When antipolar orthorhombic Pbca HfO2 (epitaxially strained to the (011) plane of the polar phase at -3% biaxial strain, in its own lowest-energy orientation) is calculated with r²SCAN+rVV10, the effective coordination number of Hf is 6.8, the mean bond length of Hf is 2.112 Å, the effective coordination number of O is 3.4 and the mean bond length of O is 2.111 Å.

When Ti(CH3)2Cp adsorbed on Si-terminated C54-TiSi2(111) is calculated with rev-vdW-DF2 (remark: this method missed its lab check; some starts fell apart, so it may be short-lived), the formation energy (against Ti(s), CH4(g) and H2(g)) is 5.41 eV.

We ran BEEF-vdW on rev-vdW-DF2 geometries on an ordered monolayer of the phosphonic acid C4H11O3P (R-PO(OH)2 → RPO3H* + ½ H2, R = butyl) on unmodified gold (111) (remark: not checked against measurements; without the herringbone reconstruction; a small difference, which magnifies errors) and found that its reaction energy per added molecule (on going from 3.43 to 3.92 per nm², negative if favourable) is 0.2 eV and its reaction energy per added molecule (on going from 3.92 to 4.58 per nm², negative if favourable) is -0.2 eV.

When the reaction O-H* + Ru(EtCp)2 → O-Ru(EtCp)* + EtCpH (Ru(EtCp)2 = bis(ethylcyclopentadienyl)ruthenium) at a full inhibitor layer of methanesulfonic acid (bound by MeSO3H + OH* → CH3SO3* + H2O; 3.4 per nm²) on amorphous SiO2 with 4.1 OH per nm² (1.45 nm² cell) is calculated with optB88-vdW//r²SCAN+rVV10 (remark: not checked against measurements; a spectator ligand has slipped on or left its metal; one patch of a glass that a learned potential made; the slab has a lower form), the transition-state energy (relative to the separated reactants) is 2.29 eV, the activation barrier (from the adsorbed state) is 3.29 eV and the reaction energy (from the separated reactants to the adsorbed products) is 2.37 eV.